r2SCAN+rVV10 predicts that the reaction Mg-O + NH3 → Mg-NH2 + H-O of one molecule with one Mg-O bond in amorphous CaMgSi2O6 (at one 2.01 Å bond picked for a low transition state, with the attacked Mg bonded to 4 O, and the leaving O to 1 Si, 2 Mg and 1 Ca at angles of 87°, 113° and 126° to the bond, at the transition state) (remark: a learned potential made the glass; other bonds change too) has a Bader charge of the attacked Mg of 1.67 e, a Bader charge of the leaving O of -1.54 e, a Bader charge of the molecule's N of -1.52 e and a Bader charge of the transferred H of 0.66 e.